Simulation summary

WBeB [P-6m2]
functional: r2SCAN
solar absorptance α_s (flat surface): 41 %
−Re(ε)/Im(ε) at a wavelength of 633 nm: 0.09
spectral reflectance at 633 nm: 59 %
polarised reflectance contrast ΔR at 633 nm: 6 points
second-largest principal plasma energy ħω_p as a fraction of the largest: 0.89

1T-SiTe2
functional: r2SCAN+rVV10, from the optical spectrum
plasma frequency ω_p of the free electrons: 3.50 eV

Lu3NiGa5 [P-62m]
functional: PBEsol
electron-phonon resistivity at 300 K along the direction of highest conductivity: 23.70 μΩ·cm
ratio of the largest to the smallest principal resistivity: 1.11
phonon-limited electrical resistivity at 77 K from the Ziman formula: 4.16 μΩ·cm
phonon-limited temperature coefficient of resistivity α (300 K): 0.36 % per K
Drude relaxation time at 300 K: 19.5 fs
unscreened plasma energy ħω_p calculated with the PBEsol functional: 3.14 eV

Na3PO4 [Cc]
functional: r2SCAN
ρ_calc: 2.70 g/cm³
E_coh per atom: 4.59 eV/atom
observed: Na3PO4 (P-421c): cohesive energy 3550.7 kJ/mol (enthalpy of atomisation at 298 K)

CsRh2Si2 [I4/mmm]
functional: r2SCAN
ρ_calc: 5.38 g/cm³
E_coh per atom: 4.75 eV/atom
Fermi-level density of states: 0.393 per eV per atom

Sn2P2S6 [R-3]
functional: HSE06+D3
theoretical electronic band gap: 2.0 eV

Er2Pd6Be [Fm-3m]
functional: PBEsol, Reuss's bound at 300 K
Reuss-averaged bulk modulus at 300 K (PBEsol): 143.8 GPa

inverse perovskite Lu3InN
functional: PBEsol
total magnetic moment per atom: 0.0 μB/atom

Cs2TlScI6 [Fm-3m]
functional: r2SCAN
average volume per atom: 48 Å³/atom

orthorhombic FeTe2
functional: r2SCAN
Wigner coherence term as a fraction of the total lattice thermal conductivity at 300 K (r2SCAN, Boltzmann transport): 0.0 %
r2SCAN Boltzmann-transport lattice thermal conductivity anisotropy (highest/lowest direction) at 300 K: 1.11
lattice thermal conductivity along the least conductive direction at 300 K (BTE, r2SCAN): 17.52 W m⁻¹ K⁻¹
mean relative spectral width of the phonon modes at 300 K from Boltzmann transport theory at the r²SCAN level: 0.4 %
maximum directional lattice thermal conductivity at 300 K from the Boltzmann transport equation with r2SCAN: 19.40 W m⁻¹ K⁻¹
phonon mean free path at 50% cumulative lattice thermal conductivity at 300 K (BTE, r2SCAN): 90.1 nm

NaIn(CO3)2 [R-3]
functional: HSE06
total magnetic moment per atom: 0.0 μB/atom

Ba5H2O2I4 [Cmcm]
functional: r2SCAN+rVV10
average volume per atom: 31 Å³/atom

FeOsSi2 [Fm-3m]
functional: r2SCAN
average volume per atom: 12 Å³/atom

KI5O13 [C2]
functional: G0W0 with spin-orbit coupling
theoretical electronic band gap: 4.6 eV

BaP8 [P-1], gap: HSE06, wavelength: 589, thickness: 500
functional: r2SCAN with independent particles and HSE06's gap, at long wavelengths
n(0) (IPA): 3.39
static birefringence Δn (IPA): 0.421

MgGa(CN2)N [P3m1]
functional: HSE06
theoretical electronic band gap: 3.7 eV